Simulation summary

gaseous NiCl(NH2) (name: amidochloronickel) was studied in CCSD(T)//ωB97X-D3(BJ) (remark: not checked against measurements), where its vertical ionization energy equals 9.77 eV, its vertical electron affinity equals 2.18 eV, its adiabatic electron affinity equals 2.20 eV and its anion vertical detachment energy equals 2.26 eV.